One HF molecule in hydrogenated amorphous silicon carbide (SiC:H) with 42% H (modelled as Si40C44H60) (at one cell's lowest site, centred 2.22 Å from the nearest atom of the undisturbed glass, closest contact H to H 1.45 Å, at rest) was studied in r2SCAN+rVV10 (remark: the glass is a bond-switching model), where its net molecular charge (Bader) equals -0.07 e, its guest molecule bond length equals 0.955 angstrom, its largest single-atom displacement of the glass network equals 0.15 angstrom and its deformation energy of the glass equals 0.05 eV.
Sc on a lattice site in C in Fd-3m (charge state +1, free-carrier scattering neglected, defect concentration 1 × 10²⁰ cm⁻³) was studied in r2SCAN + T-matrix and Boltzmann transport (remark: this method missed its lab check on dopants that give free carriers; rough, as its electronic state depends on the k-points), where its mean inverse phonon lifetime at 4 THz from the defect mass difference alone equals 0.38 ns⁻¹, its mean inverse phonon lifetime at 6 THz from the defect mass difference alone equals 2.6 ns⁻¹, its mean inverse phonon lifetime at 8 THz from the defect mass difference alone equals 13 ns⁻¹, its mean inverse phonon lifetime at 12 THz from the defect mass difference alone equals 260 ns⁻¹, its mean inverse phonon lifetime at 16 THz from the defect mass difference alone equals 110 ns⁻¹ and its mean inverse phonon lifetime at 24 THz from the defect mass difference alone equals 72 ns⁻¹.
Mg-substituted rutile TiO2 (8-f.u. supercell, 1 Mg_Ti, 1 oxygen vacancy) ((101) layer lattice-matched by strain to IrO2, lowest in energy of the arrangements tried, space group P1, parent rutile cell axes, single domain under constant strain at 0 K) was studied in r2SCAN+rVV10 with PBEsol's Born charges and ε∞ (remark: this method missed its lab check; for one orientation of the dopants; undoped rutile TiO2 comes out much too soft), where its smallest principal component of the static permittivity tensor equals 58.1, its median eigenvalue of the static permittivity tensor ε_s equals 67.4 and its static dielectric constant κ along the highest-permittivity principal axis equals 88.7.
Within optB88-vdW//rev-vdW-DF2, Ta(CH3O)4N* on the N-terminated ε-TaN(10-11) surface (remark: the same calculation in rev-vdW-DF2 missed its lab check) is found to have a formation energy referenced to solid Ta and gas-phase CH4, H2O, NH3 and H2 of -4.03 eV.
Within r2SCAN+rVV10//rev-vdW-DF2, the reaction Al(N(CH3)2)3I* → Al(N(CH3)2)3* + I* on Al-terminated Al3Ta(110) (remark: the same calculation in rev-vdW-DF2 missed its lab check) is found to have a forward barrier E_a,fwd, referenced to the adsorbed reactant of 0.64 eV.
Within r2SCAN+rVV10, ZrO2:(Sc,Nb) in the polar Pca2₁ phase, on 12.5% and 12.5% of cation sites respectively (fully relaxed, one Zr24Sc4Nb4O64 SQS, uniform shift-across (SA) switching path through Pbcm, O passing through the cation planes) (remark: not checked against measurements) is found to have an energy barrier for polarization reversal of 119.0 meV per formula unit, an energy difference between the reversed and initial states at fixed dopant positions of 1.0 meV per formula unit and a P_s along c (ΔP/2) of 67.0 μC/cm².
A Li dopant on a Sr site in cubic SrTiO3 in Pm-3m (best-case growth conditions for incorporation, μ_Li = -3.05 eV and μ_Sr = -6.09 eV with the elemental standard states as zero) was studied in r2SCAN with HSE06 band edges (remark: not checked against measurements), where its formation energy at the VBM for charge state +1 equals 1.67 eV, its formation energy at the VBM for charge state -1 equals 2.78 eV and its defect formation energy at mid-gap equals 1.11 eV.
The reaction GeH2(g) → GeH2* (addition to dangling bonds; the Ge atom bridges the two sites) at the two atoms of the upper terrace's last dimer (bare Si and bare Si) on clean stepped Si(001)-2×1 with rebonded SB steps (4.73 nm² surface cell) was studied in rev-vdW-DF2//r2SCAN+rVV10 (remark: not checked against measurements; the steps were kept buckled, though a level form with spins is lower in some methods), where its energy change from the separated reactants to the product, at the best site located equals -2.67 eV.